Computed values

When PuS (plutonium monosulphide) [P63/mmc] (starting model isostructural with NiAs) is calculated with HSEsol, the magnetic moment per atom is 2.91 μB/atom.
We ran PBEsol on Ag2Mn2AsS6 [C2/m] (ordered, space group C2/m, 67% unlike pairs) (remark: not the ground state) and found that its magnetic moment per atom is 0.29 μB/atom.